Simulation summary

[PBEsol] CaTi₃N₄ [R3̄m]: calculated band gap Eg = 0.00 eV
[PBEsol] Cr9C7N2 [P-6m2]: resistivity of a square wire of width 8 nm at 300 K = 12.5 micro-ohm cm